Simulation summary

KS3Tl (space group Cmc21) by DFT-HSE06 => calculated band gap 1.77 eV
AgAu2InNi (space group P3m1) by PET-OMat-S (machine-learned potential) => minimum optical phonon frequency ω_min at the Γ point (imaginary modes negative) 60.30 cm^-1
ordered NbS1.75Se0.25 (space group Cm) by r²SCAN+D3(BJ) => minimum optical phonon frequency ω_min at the Γ point (imaginary modes negative) 21.49 cm^-1
Cu5Sn (space group C2/m), on the lattice of Pt5Sn by DFT-r2SCAN (remark: without LO-TO splitting) => highest Γ-point phonon frequency 136 cm^-1
FeNbTi (space group Imma) by r²SCAN+SOC (remark: doubtful) => total magnetic moment per atom 0.37 Bohr magnetons per atom
AlNZr2 (space group R-3m) by DFT-PBEsol => average volume per atom 16.1 Å3/atom
AuBaBiSr (space group F-43m) by DFT (LDA) => E_f -0.88 eV per atom
ORb2 (space group P-3m1) by PBE0 (remark: doubtful: it includes the strain energy of another functional's geometry) => ΔE relative to Fm-3m 24.77 meV per atom
ordered LaAgSi0.5Sn0.5 (space group P3m1) by PET-OMat-S (machine-learned potential) => second-order elastic constant C44 40.79 GPa, Poisson's ratio (Voigt–Reuss–Hill average) 0.280, longitudinal sound speed in the polycrystalline material 3.933 km/s, speed of sound (shear waves, polycrystal) 2.173 km/s, Debye temperature from elastic constants 245.4 K
ordered YOI0.25Br0.75 (space group Cm) by rVV10 => E_f -3.13 eV per atom
LaHgHfAs3 (space group P21/m) by DFT-PBEsol => E_f -0.82 eV per atom
CsI4In2Tl (space group P2/m) by BLYP => average volume per atom 53.3 Å3/atom
Ge2IrSr (space group R-3m), (0001) plane strained biaxially by +0.75% by PET-OMAD-S (machine-learned potential) (remark: without LO-TO splitting) => highest Γ-point phonon frequency 191 cm^-1
AlSb, (111) plane strained biaxially by -1% by DFT-r2SCAN => energy difference ΔE with respect to the unstrained lattice 2.329 meV per atom, half-trace of the in-plane stress tensor (compression negative) -1.286 GPa
Hf2InN (space group R3m) by DFT-PBEsol => incompressibility 155 GPa
RhSnTa (space group F-43m), (001) plane strained biaxially by +4.5% by DFT-PBEsol => energy difference ΔE with respect to the unstrained lattice 61.38 meV per atom, half-trace of the in-plane stress tensor (compression negative) 11.13 GPa
baddeleyite-type O2Ti (space group P21/c) by DFT-r2SCAN => minimum distance from O to its nearest neighbors 1.865 angstrom, maximum first-shell bond length around oxygen 2.217 angstrom
CaN2 (space group I4/mmm), with the lattice vectors of SrN2 by GAM => near-Fermi-level density of states (DOS, window half-width ≈ 0.2 eV) 0.551 states/eV per atom, average Fermi velocity 4.493 10⁵ m/s, unscreened plasma energy averaged over polarisation directions 4.471 eV, in-plane Drude plasma frequency 3.693 eV, Drude plasma energy ħω_p along the c axis 5.718 eV, direction-averaged ρλ 12.42 10⁻¹⁶ Ω m²
NbTaTi (space group P3m1) by DFT-HSE06 (remark: doubtful: it includes the strain energy of another functional's geometry) => E_f 0.05 eV per atom
SnSi3 (space group P-4m2), at 2 GPa by DFT-r2SCAN => a-axis lattice constant 4.001 angstrom, c-axis length 5.705 angstrom, theoretical density 3.691 g/cc, nearest-neighbor distance averaged over all atoms 2.418 angstrom, minimum distance from Sn to its nearest neighbors 2.542 angstrom, maximum first-shell bond length around tin 2.542 angstrom
ordered CdGeAs0.5P1.5 (space group C2), under uniaxial strain of -1% in the [100] direction by DFT-HSE06 => minimum optical phonon frequency ω_min at the Γ point (imaginary modes negative) 60.89 cm^-1
Br6MoNa2 (space group R-3), under uniaxial strain of -3% in the [11-20] direction by HISS => largest atomic spin magnetic moment 1.691 μ_B
ordered GaP0.2As0.4Sb0.4 (space group R3m) by r²SCAN+D4 => E_f -0.31 eV per atom
Al2Mg3O6 (space group R3m) by DFT-PBEsol => second-order elastic constant C13 94.84 GPa, second-order elastic constant C33 278.5 GPa, second-order elastic constant C44 51.39 GPa, Poisson's ratio (Voigt–Reuss–Hill average) 0.346, longitudinal sound speed in the polycrystalline material 8.496 km/s, speed of sound (shear waves, polycrystal) 4.119 km/s
HfZr2N (space group C2), +1% uniaxial strain along [100] by DFT-r2SCAN => a-axis lattice constant 5.665 angstrom, lattice parameter b 9.750 angstrom, c-axis length 5.235 angstrom, theoretical density 8.613 g/cc, nearest-neighbor distance averaged over all atoms 2.251 angstrom, minimum distance from Hf to its nearest neighbors 2.235 angstrom
RuAl7 (space group Pmmm) by DFT-PBEsol => near-Fermi-level density of states (DOS, window half-width ≈ 0.2 eV) 0.409 states/eV per atom, G_Hill 48.58 GPa, isotropic Young's modulus in the Voigt–Reuss–Hill (VRH) scheme 127.1 GPa, Poisson's ratio (Voigt–Reuss–Hill average) 0.308, longitudinal sound speed in the polycrystalline material 6.657 km/s, speed of sound (shear waves, polycrystal) 3.507 km/s
Ca6S3SeTe2 (space group C2) by DFT-HSE06 => mean Te–neighbor distance (6 nearest neighbors) 3.087 angstrom, mean S–neighbor distance (6 nearest neighbors) 2.931 angstrom
InLuO7Si2 (space group C2) by TPSSh (remark: doubtful: it includes the strain energy of another functional's geometry) => mixing enthalpy with respect to C2/m In2Si2O7 and C2/m Lu2Si2O7 4.847 meV per atom
NaSrAlH6 (space group F-43m) by DFT-HSE06 => average electron effective mass 0.50 m_e
BaPt2Zn3 (space group P6/mmm) by r²SCAN+D3(BJ) => near-Fermi-level density of states (DOS, window half-width ≈ 0.2 eV) 0.355 states/eV per atom
CrVO4-type InO4V by r²SCAN0 => calculated smallest direct gap 5.754 eV
IrPTe (space group Pca21) by DFT-r2SCAN => average volume per atom 18.7 Å3/atom